First-principles data

rhombohedral BiLa3S6 (R-3)
functional: AMSET without the carriers' screening of phonons (r2SCAN's bands fitted to HSE06's, with spin-orbit coupling)
relative contribution of polar optical phonons to hole scattering in the pure crystal at 900 K: 99 %
AMSET peak σS² along the most favorable axis divided by σS² along the least favorable axis at equal p-type doping and 900 K: 1.5
AMSET best-axis power factor S²σ at optimal hole doping at 900 K: 1.8 μW/(cm K²)
AMSET electrical conductivity at 900 K for a hole concentration of 10¹⁹ cm⁻³: 1 S/cm
AMSET carrier mobility at a p-type doping level of 10¹⁹ cm⁻³ and T = 900 K: 1 cm²/Vs

monoclinic Mg2Te3Zn (Cc)
functional: AMSET without the carriers' screening of phonons (r2SCAN's bands fitted to HSE06's, with spin-orbit coupling)
relative contribution of polar optical phonons to hole scattering in the pure crystal at 900 K: 92 %
AMSET peak σS² along the most favorable axis divided by σS² along the least favorable axis at equal p-type doping and 900 K: 1.1
AMSET best-axis power factor S²σ at optimal hole doping at 900 K: 11.3 μW/(cm K²)
AMSET electrical conductivity at 900 K for a hole concentration of 10¹⁹ cm⁻³: 12 S/cm
AMSET carrier mobility at a p-type doping level of 10¹⁹ cm⁻³ and T = 900 K: 7 cm²/Vs

orthorhombic Ag2Cl6Sn (Pnnm), temperature: 900, bands: hse06, carriers: holes, doping: 19
functional: AMSET without the carriers' screening of phonons (r2SCAN's bands fitted to HSE06's, with spin-orbit coupling)
relative contribution of polar optical phonons to hole scattering in the pure crystal at 900 K: 91 %
intrinsic hole–polar-phonon scattering rate at 900 K: 2022.5 per ps
Seebeck coefficient calculated with AMSET at 900 K and a hole concentration of 10¹⁹ cm⁻³: 554 μV K⁻¹

orthorhombic BrClPb (Pnma)
functional: AMSET without the carriers' screening of phonons (r2SCAN's bands fitted to HSE06's, with spin-orbit coupling)
relative contribution of polar optical phonons to hole scattering in the pure crystal at 900 K: 99 %
AMSET peak σS² along the most favorable axis divided by σS² along the least favorable axis at equal p-type doping and 900 K: 2.6
AMSET best-axis power factor S²σ at optimal hole doping at 900 K: 1.9 μW/(cm K²)
AMSET electrical conductivity at 900 K for a hole concentration of 10¹⁹ cm⁻³: 1 S/cm
AMSET carrier mobility at a p-type doping level of 10¹⁹ cm⁻³ and T = 900 K: 0.0 cm²/Vs